## the second transition state in the aqueous cleavage of the Ge-N bond of GeF3-NHGe(OH)3 (a cluster model of the oxidised surface of a nitride of Ge) by H2O2 (keeping its O-O bond), 3 further explicit waters, etchant at 1 mol/L, associative path; at this point: H transfer
B3LYP-D4/C-PCM results
internuclear distance of the scissile Ge–N bond to the leaving group: 1.823 angstrom
absolute value of the imaginary frequency: 569 cm-1

## the second transition state in the aqueous cleavage of the Ge-N bond of GeF3-NH2 (a cluster model of the oxidised surface of a nitride of Ge) by H3PO4, 3 further explicit waters, etchant at 1 mol/L, associative path; at this point: Ge-O forms
B3LYP-D4/C-PCM results
internuclear distance of the scissile Ge–N bond to the leaving group: 1.977 angstrom
absolute value of the imaginary frequency: 107 cm-1
internuclear distance of the nascent Ge–O bond: 3.112 angstrom
bond angle between the attacking and departing groups: 90 degrees